Computed values

An O atom (bonded to 2 In and 1 Ga; 2.72 Å from the defect) at an O vacancy (charge 0; the missing O was bonded to 1 Ga and 2 Zn; nearest metals Ga at 1.4 Å, Zn at 1.8 Å, Zn at 1.9 Å, Ga at 2.9 Å and Ga at 3.0 Å) in InGaZnO4 quenched into the amorphous state at 3 K ps⁻¹ was studied in r²SCAN (remark: not checked against measurements; a learned potential made the glass; with the core hole its sign may differ), where its initial-state O 1s binding-energy shift (relative to its element's mean in the defect-free film) equals -0.12 eV and its initial-state O 1s binding-energy shift (relative to the same atom without the defect) equals -0.10 eV.